At the rVV10 level, Ca3Sb2S4Te2 (R-3m, no. 166) shows a mh* (harmonic average over directions) of 0.554 m₀, a Hill shear modulus of 25.11 GPa, a Young's modulus (Voigt–Reuss–Hill average) of 62.95 GPa, a single-crystal elastic constant C11 of 90.33 GPa and a single-crystal elastic constant C12 of 25.32 GPa.